Computed values

When Cd2Zn2SSe3 (space group #160) is calculated with HISS+SOC, the volume is 24.7 Å³/atom. When Ta4Mo3 (space group #191) is calculated with MS1, the volume is 17.2 Å³/atom. We ran BEEF-vdW on Ti3Ir2NiAl3 (space group #189) and found that its volume is 15.0 Å³/atom. When Y2CoCuC (space group #123) (constrained to the Y2CoPdC lattice) is calculated with hybrid DFT (HSE06), the theoretical band gap is 0.00 eV. We ran DFT (LDA) on Ga3Al4Sb7 (space group #119) (remark: doubtful: it includes the strain energy of another functional's geometry) and found that its formation energy is -0.12 eV/atom. When CsRbAuBi (space group Ama2) is calculated with DFT (r2SCAN), the volume is 42.4 Å³/atom. When ordered Ga0.75Al0.25N (space group #8) is calculated with hybrid DFT (HSE06), the lattice constant a is 11.27 Å, the lattice constant b is 3.133 Å, the lattice constant c is 5.422 Å, the density is 5.135 g/cm³, the mean distance to the nearest neighbour is 1.736 Å and the β of the conventional cell is 99.15 °. When CuHg2InTe4 (space group #8) is calculated with DFT (r2SCAN) (remark: without LO-TO splitting), the highest zone-center phonon frequency is 166 cm-1. We ran DFT (PBEsol) on NaLi2LaSb2 (space group #164) and found that its formation energy is -0.84 eV/atom. We ran rVV10 on SiTe2 (space group #72) (at a pressure of 6 GPa) and found that its lowest optical phonon at the zone centre (negative if imaginary) is 50.45 cm⁻¹. When ZrAuGe2 (space group #123) is calculated with TM, the volume is 17.4 Å³/atom. When Ca3SSe2 (space group #71) is calculated with rev-vdW-DF2, the theoretical band gap is 2.05 eV. We ran DFT (PBEsol) on SrCa2N2 (space group P-3m1) and found that its volume is 18.2 Å³/atom. We ran DFT (LDA) on Pb3Sn3Se4S2 (space group P1) and found that its formation energy is -0.51 eV/atom. We ran hybrid DFT (HSE06) on Ca4PtPd (space group #12) and found that its volume is 33.2 Å³/atom. When TaRu3Co2 (space group #187) is calculated with rMS-RPBEl, the volume is 13.4 Å³/atom. We ran hybrid DFT (HSE06) on In2Ga2SbAs3 (space group #99) (remark: doubtful: the cell and its end members may not have kept one structure) and found that its energy of mixing from InGaSb2 and InGaAs2 in the P4/nmm structure is -0.156 meV/atom. When ZrCu6Al (space group #123) is calculated with rSCAN, the density of states within about 0.2 eV of the Fermi level is 0.523 states/eV per atom. When ZrGa2 (space group #63) is calculated with DFT (PBEsol), the lowest optical phonon at the zone centre (negative if imaginary) is 74.67 cm⁻¹. We ran DFT (LDA) on CuSc2AsS2 (space group #119) and found that its volume is 21.9 Å³/atom. We ran DFT (PBEsol) on Sr3Mg2Cu2As4 (space group P-3m1) and found that its hole mass (harmonic mean over directions) is 0.109 m_e, its shear modulus (Hill average) is 41.77 GPa, its Young's modulus (Hill average) is 101.1 GPa, its elastic constant C11 is 127.1 GPa and its elastic constant C12 is 36.43 GPa. We ran MACE-MPA-0 (machine-learned potential) on CoNi3Si8 (space group #221) (uniaxial ε_[110] = -2.25%, ε_⊥ = 0) and found that its energy relative to the unstrained cell is 6.091 meV/atom and its uniaxial stress, positive in tension is -6.728 GPa. We ran DFT (r2SCAN) on ordered CdS0.6Te0.4 (space group #119) and found that its mean electron effective mass is 0.11 m_e. When SrAg2SeTe (space group #156) is calculated with HSE03, the theoretical band gap is 1.03 eV.